Ga3In4BSb8 in No. 156 by hybrid DFT (HSE06) → calculated bandgap 0.00 eV
(110)-oriented CrW surface in No. 221, 8.5 Å film by DFT (PBEsol) → surface energy σ 3.54 J/m^2
orthorhombic SnSrO3 in No. 62, Rb_Sr, 1 in 8 by hybrid DFT (HSE06) (remark: doubtful: the cell isn't fully relaxed) → calculated largest energy gap near the Fermi level 2.986 eV, calculated highest occupied to lowest unoccupied eigenvalue gap 0.154 eV, total spin moment per cell 1 Bohr magnetons, largest local magnetic moment (spin contribution) 0.320 Bohr magnetons; vs experiment: undoped SnSrO3 (Pnma): band gap = 3.93 eV
ε-GaSe, Cr_Ga (site 1 of 2), 1 in 16 by r2SCAN+D3(BJ) (remark: doubtful: the moment doesn't fit the electron count, so bands are partly filled on this k-mesh) → total spin moment per cell 3.107 Bohr magnetons, largest local magnetic moment (spin contribution) 3.360 Bohr magnetons
AgAlTe2 in I-42d, Ti substituting for Al, 1 in 8 by DFT (r2SCAN) → total spin moment per cell 1 Bohr magnetons, largest local magnetic moment (spin contribution) 0.962 Bohr magnetons
MnCrFe4Pt2Pd4 in P-1 by DFT (PBEsol) → density of states within about 0.4 eV of the Fermi energy 0.988 states/eV per atom, spin polarization near the Fermi level -5.44 %, largest local magnetic moment (spin contribution) 3.571 Bohr magnetons, E_mix (ref. MnFe2PtPd2 and CrFe2PtPd2, both C2/m) 1.623 meV per atom
(111)-oriented Ru6Nb2B surface in No. 225, 18.2 Å film by DFT (PBEsol) → density of states within about 0.2 eV of the Fermi energy 0.921 states/eV per atom
(010)-oriented AlHg2KS4 surface in No. 23, 11.2 Å film by hybrid DFT (HSE06) → surface energy σ 0.14 J/m^2
V3Ru4Ni in I4/mmm, (100) surface, 4.2 Å film by DFT (r2SCAN) → surface energy σ 2.63 J/m^2
(11-20)-oriented Al3CuIr2Ru2 surface in No. 166, 6.3 Å film by DFT (PBEsol) → surface energy σ 2.52 J/m^2
In3Sr9O2 in No. 164, neutral In_Sr (12-fold site), 28-atom cell, from the pure elements by r2SCAN+SOC → ΔE_f 0.88 eV
MgCu2SiSSe3 in Cm by DFT (r2SCAN) → calculated bandgap 1.47 eV
CoIrScB2 in No. 119, neutral V_B, 25-atom cell by DFT (r2SCAN) → average displacement of first-nearest-neighbor atoms away from the defect site 0.070 Å, maximum displacement of a host atom from its unrelaxed position 0.294 Å
AuAg3Ta8 in No. 1 by HSE12s → calculated bandgap 0.00 eV
(11-20)-oriented AlGa4PSb4 surface in No. 160, 4.2 Å film by hybrid DFT (HSE06) (remark: doubtful: it includes the strain energy of another functional's geometry) → surface energy σ 0.42 J/m^2
NiCoLaAs2, (100)-oriented slab, about 8 Å thick by BLYP+U+SOC → density of states within about 0.2 eV of the Fermi energy 0.835 states/eV per atom, largest local magnetic moment (spin contribution) 0.520 Bohr magnetons, largest magnitude of the atomic orbital moment μ_L 0.047 Bohr magnetons
GeAs2Te4 in No. 166 by TASK → hole effective mass m_h* harmonically averaged over directions 0.161 m_0
Na4FeO3 in Cc, neutral H interstitial, 48-atom cell by DFT (PBEsol) (remark: doubtful) → calculated highest occupied to lowest unoccupied eigenvalue gap 0.205 eV
Ge5S2Se2Te in R3m, (11-20) surface, 5.9 Å film by DFT (PBEsol) → electron affinity χ 4.25 eV
Y5AuSe4 in I4/m, (100) surface, 9.0 Å film by DFT (r2SCAN) → density of states within about 0.2 eV of the Fermi energy 0.575 states/eV per atom
CuNi4Zr in No. 216, neutral V_Ni, 24-atom cell by hybrid DFT (HSE06) → density of states within about 0.4 eV of the Fermi energy 0.427 states/eV per atom
Cu3SrO4 in No. 65 by DFT (PBEsol) → lattice parameter a 5.434 Å, lattice parameter b 10.88 Å, c 3.559 Å
V in Im-3m, Pd substituting for V, 1 in 32 by hybrid DFT (HSE06) → substitutional energy -1.38 eV
Ga5In2P3Sb4 in No. 1, Mg_Ga (site 3 of 5), 1 in 15 by DFT (LDA) (remark: doubtful: it includes the strain energy of another functional's geometry) → substitutional energy 0.43 eV
(101)-oriented Au3Pd4Ti4 surface in No. 139, 9.9 Å film by GAM → vacuum work function 3.80 eV
VHf2Se3Te3 in No. 8 by rVV10 → density of states within about 0.2 eV of the Fermi energy 0.477 states/eV per atom, spin polarization near the Fermi level 63.89 %, largest local magnetic moment (spin contribution) 1.518 Bohr magnetons
AlIr2Mn2Ti2Ge in No. 115, neutral Ir_Ge, 32-atom cell by DFT (PBEsol) → density of states within about 0.4 eV of the Fermi energy 0.690 states/eV per atom, spin polarization near the Fermi level -0.34 %, total spin moment per cell 1.505 Bohr magnetons, largest local magnetic moment (spin contribution) 0.543 Bohr magnetons
VPO5 in No. 129, 2D sheet, 2 layers by DFT (LDA) → electron affinity χ 6.34 eV
Zn2GeTe4 in I-42m by hybrid DFT (HSE06) → calculated smallest valence-to-conduction band gap at the same k-point 1.802 eV, hole effective mass m_h* harmonically averaged over directions 0.387 m_0
HfZrBiSb in P-3m1, (11-20) surface, 8.2 Å film by DFT (r2SCAN) → surface energy σ 1.04 J/m^2
AmP in Fm-3m by DFT (r2SCAN) → B_0 70 GPa
Zn3Fe in No. 139 by DFT (PBEsol) → net magnetization 0.32 μB per atom